Simulation summary

## LaIrPdGa$_2$ (space group P4/nmm, No. 129)
PET-OMAD-S (machine-learned potential) results
remark: doubtful: it relaxed to a cell whose proportions differ from the given one's by over 8%
shear modulus (Hill average): 9.01 GPa
Young's modulus (Hill average): 26.35 GPa
elastic constant C11: 123.8 GPa
elastic constant C12: 102.8 GPa
elastic constant C13: 114.1 GPa
elastic constant C33: 149.0 GPa

## KLiS, (100) film, about 13 Å thick
GGA-PBEsol results
lattice constant a: 4.269 Å
lattice constant b: 6.910 Å
mean distance to the nearest neighbour: 2.635 Å
height between the outermost atoms: 10.83 Å

## RaIn2P2 (space group P63/mmc), Ga substituting for In, 1 in 12
r2SCAN meta-GGA results
lattice constant a: 4.207 Å
lattice constant c: 18.74 Å
mean distance from the doped site to its 4 nearest neighbours: 2.557 Å
change in volume per atom: -1.191 %

## Pt$_2$Pd (space group I4/mmm, No. 139)
HSE06 hybrid DFT results
calculated band gap: 0.00 eV